Simulation summary

Substitutional C neighboring a Ge vacancy in Ge (at the measured lattice, charge -1, spin 1/2, about Cs symmetry, nucleus: Ge with 4 Ge at 2.45 to 2.46 Å, 5.81 Å from the atom with the most spin) was studied in r2SCAN on HSE06 geometries (remark: sensitive to the k-mesh; the isotropic part lacks core polarization), where its isotropic ⁷³Ge hyperfine coupling a equals -3.28 MHz and its axial ⁷³Ge hyperfine coupling b (A∥ = a + 2b) equals -0.76 MHz.
A substitutional Ga impurity at the Ge site in tetragonal GeO<sub>2</sub> (charge 0, spin 1/2, about Cs symmetry, nucleus: Ge with 6 O at 1.83 to 2.00 Å, 2.0 Å from the atom with the most spin) was studied in DFT-HSE06 (remark: the isotropic part lacks core polarization), where its isotropic ⁷³Ge hyperfine coupling a equals 5.91 MHz and its axial ⁷³Ge hyperfine coupling b (A∥ = a + 2b) equals 0.18 MHz.